| formula | symmetry | method | remark | formation energy [eV/atom] |
|---|---|---|---|---|
| MgSeF | C2/m, no. 12 | SevenNet-0 (machine-learned potential) | - | -2.02 |
| Be2MgSe3 | Cc, no. 9 | optB86b-vdW | - | -0.94 |
| AlAuTi | I4mm, no. 107 | rSCAN | - | -0.46 |
| Zn5Mg2Se7 | R3m, no. 160 | r²SCAN | - | -1.01 |
| WTaCN | Pm, no. 6 | r²SCAN | - | -0.70 |
| TiAgZnAl | F-43m | r²SCAN | - | -0.08 |
| Ba3SrO4 | Cmmm | r²SCAN | - | -2.79 |
| InCd2NaSe4 | I-42m, no. 121 | r²SCAN+D4 | - | -0.86 |
| InCsSe | C2/m, no. 12 | r²SCAN+D4 | doubtful: it includes the strain energy of another functional's geometry | -0.88 |
| Zr2SeS | Imma | optB88-vdW | doubtful: it includes the strain energy of another functional's geometry | -1.44 |
| Li4K2AsSb | Pmm2, no. 25 | r²SCAN | - | -0.70 |
| Sn2Pb3Se2Te3 | Imm2, no. 44 | GGA-PBEsol | - | -0.39 |
| PtBa2Se | P4/mmm, no. 123 | PET-MAD-S 1.6+D3(BJ) (machine-learned potential) | - | -1.53 |
| Ga2In2P3As | Cmm2, no. 35 | r²SCAN | - | -0.41 |
| Ba2Ni3 | P-3m1 | r²SCAN | - | -0.02 |
| Ca4TeSI2 | P2/m | r²SCAN-L | doubtful: it includes the strain energy of another functional's geometry | -1.63 |
| Ga3B2Sb5 | R3m, no. 160 | r²SCAN | - | 0.14 |
| Cd2Au3 | I4/mmm, no. 139 | GGA-PBEsol | doubtful: it relaxed to a cell whose proportions differ from the given one's by over 8% | -0.14 |
| NaLuSb2O6 | R3 | r²SCAN | - | -2.08 |
| HfTi3C2N2 | Cmmm, no. 65 | HSE06 | doubtful: it includes the strain energy of another functional's geometry | -1.42 |
| FeW3 | Cmmm, no. 65 | LDA | doubtful: it includes the strain energy of another functional's geometry | 0.11 |
| ZnIrNb2 | P4/mmm, no. 123 | HSE06 | doubtful: it includes the strain energy of another functional's geometry | -0.34 |
| Pb2AlNbO6 | P4/mmm | MACE-MPA-0 (machine-learned potential) | - | -2.23 |
| ZnCdSSe | P-6m2, no. 187 | PET-MAD-S 1.6 (machine-learned potential) | - | -0.62 |
| AlGa4PAs4 | R3m, no. 160 | PET-OMat-S+D3(BJ) (machine-learned potential) | - | -0.33 |
| Ta4As3P5 | P1, no. 1 | LDA | - | -0.69 |
| ZrHfP2S2 | Imm2, no. 44 | PET-MAD-S 1.6 (machine-learned potential) | - | -1.46 |
| WSO2 | Cmmm, no. 65 | HSE06 | - | -1.08 |
| AgMgP | P4/nmm, no. 129 | GGA-PBEsol | - | -0.31 |
| Bi2Cd2RbCs | P4mm, no. 99 | MACE-MPA-0 (machine-learned potential) | - | -0.34 |
| Al2CN2O2 | P63/mmc | r²SCAN | - | -1.72 |
| NaAgSe | F-43m | PET-OMAD-S+D3(BJ) (machine-learned potential) | - | -0.51 |